| Crystal | System | Theory | Remark | Result |
|---|---|---|---|---|
| amorphous Si3N4 surface with 4.3 NH2 nm⁻² and 4.3 NH nm⁻² | HCOOH adsorbed, slab cell with a surface area of 1.16 nm² | transition-state theory on optB88-vdW//r²SCAN+rVV10 | not checked against measurements; one patch of a glass that a learned potential made; the slab has a lower form | Arrhenius activation energy of molecular desorption (250 °C) 0.95 eV; log10 of the rate constant of molecular desorption in s⁻¹ (150 °C) 6.2; log10 of the rate constant of molecular desorption in s⁻¹ (250 °C) 8.4; log10 of the rate constant of molecular desorption in s⁻¹ (350 °C) 9.8; log10 of the rate constant of molecular desorption in s⁻¹ (450 °C) 10.9 |
| amorphous SiO2 film surface with an areal OH density of 4.1/nm² | pyrrole adsorbed, slab cell with a surface area of 1.45 nm² | transition-state theory on ωB97M-V//r²SCAN+rVV10 | not checked against measurements; one patch of a glass that a learned potential made; the reference surface relaxed to a lower form; the slab has a lower form | Arrhenius activation energy of molecular desorption (250 °C) 0.78 eV; log10 of the rate constant of molecular desorption in s⁻¹ (150 °C) 6.9; log10 of the rate constant of molecular desorption in s⁻¹ (250 °C) 8.7; log10 of the rate constant of molecular desorption in s⁻¹ (350 °C) 9.9; log10 of the rate constant of molecular desorption in s⁻¹ (450 °C) 10.7 |
| bare Ru(0001) | tricarbonyl(trimethylenemethane)ruthenium adsorbed on a full inhibitor layer of HCOOH (bound by HCOOH → CHO2* + ½ H2; 7.6 per nm²), 1.57 nm² cell | transition-state theory on optB88-vdW//r²SCAN+rVV10 | not checked against measurements; with estimated vibrations | Arrhenius activation energy of molecular desorption (250 °C) 0.57 eV; log10 of the rate constant of molecular desorption in s⁻¹ (150 °C) 10.7; log10 of the rate constant of molecular desorption in s⁻¹ (250 °C) 12.0; log10 of the rate constant of molecular desorption in s⁻¹ (350 °C) 12.9 |
| bare W(110) | SiH3(NSi2H6) adsorbed on a full inhibitor layer of (dimethylamino)trimethylsilane (bound by SiMe3(NMe2) → SiC5H14N* + ½ H2; 2.0 per nm²), less one molecule per cell,, 1.48 nm² cell | transition-state theory on r²SCAN+rVV10 | not checked against measurements; with estimated vibrations | Arrhenius activation energy of molecular desorption (250 °C) 6.97 eV; log10 of the prefactor of molecular desorption in s⁻¹ (250 °C) 21.6; log10 of the rate constant of molecular desorption in s⁻¹ (150 °C) -61.5; log10 of the rate constant of molecular desorption in s⁻¹ (250 °C) -45.6; log10 of the rate constant of molecular desorption in s⁻¹ (350 °C) -34.9 |
| amorphous Al2O3 film surface with an areal OH density of 7.2/nm² | Mo(CO)6 adsorbed on a full inhibitor layer of aniline (bound by aniline + OH* → C6H6N* + H2O; 4.5 per nm²), less one molecule per cell,, slab cell with a surface area of 1.11 nm² | transition-state theory on HSE06-D3(BJ)//r²SCAN+rVV10 | not checked against measurements; one patch of a glass that a learned potential made; the slab has a lower form; with estimated vibrations | Arrhenius activation energy of molecular desorption (250 °C) 0.46 eV; log10 of the rate constant of molecular desorption in s⁻¹ (150 °C) 10.9; log10 of the rate constant of molecular desorption in s⁻¹ (250 °C) 12.0; log10 of the rate constant of molecular desorption in s⁻¹ (350 °C) 12.7 |
| NH-terminated TiN(111) (a full NH monolayer on the sites of the next N layer) | aniline adsorbed, slab cell with a surface area of 0.93 nm² | transition-state theory on optB88-vdW//r²SCAN+rVV10 | not checked against measurements | Arrhenius activation energy of molecular desorption (250 °C) 0.55 eV; log10 of the rate constant of molecular desorption in s⁻¹ (150 °C) 9.8; log10 of the rate constant of molecular desorption in s⁻¹ (250 °C) 11.1; log10 of the rate constant of molecular desorption in s⁻¹ (350 °C) 11.9; log10 of the rate constant of molecular desorption in s⁻¹ (450 °C) 12.5 |
| amorphous HfO2 with 6.7 OH per nm² | dimethylbis(methylcyclopentadienyl)hafnium adsorbed on a full inhibitor layer of acetic acid (bound by AcOH + OH* → C2H3O2* + H2O; 6.7 per nm²), less one molecule per cell,, 1.19 nm² cell | transition-state theory on ωB97M-V//r²SCAN+rVV10 | not checked against measurements; one patch of a glass that a learned potential made; with estimated vibrations | Arrhenius activation energy of molecular desorption (250 °C) 0.84 eV; log10 of the rate constant of molecular desorption in s⁻¹ (150 °C) 8.4; log10 of the rate constant of molecular desorption in s⁻¹ (250 °C) 10.3; log10 of the rate constant of molecular desorption in s⁻¹ (350 °C) 11.6 |
| bare molybdenum(110) | MoOCl4 adsorbed on a full inhibitor layer of trimethoxy(propyl)silane (bound by Si(nPr)(OMe)3 → SiC5H13O2* + CH2O* + ½ H2; 2.0 per nm²), slab cell with a surface area of 1.54 nm² | transition-state theory on r²SCAN+rVV10 | not checked against measurements; with estimated vibrations | Arrhenius activation energy of molecular desorption (400 °C) 3.93 eV; log10 of the prefactor of molecular desorption in s⁻¹ (400 °C) 17.6; log10 of the rate constant of molecular desorption in s⁻¹ (250 °C) -20.4; log10 of the rate constant of molecular desorption in s⁻¹ (400 °C) -11.9; log10 of the rate constant of molecular desorption in s⁻¹ (550 °C) -6.5 |